{"compound": "Re4Hf9O3 (11-20)", "space_group": "P6_3/mmc", "method": "r2SCAN+rVV10", "surface formation energy [J m-2]": 2.5}
{"compound": "Ga7Cu5Sr", "space_group": "Imm2", "method": "r2SCAN", "surface energy for the energetically favored orientation and termination [J m-2]": 0.67, "work function of the most stable termination of the lowest-energy surface [eV]": 3.56}